Computed values

crystal  symmetry  case  functional  remark  surface energy γ [J/m^2]
(112̄0)-oriented LaZnAsN surface  #186  6.0 Å film  GAM  doubtful: it includes the strain energy of another functional's geometry  0.57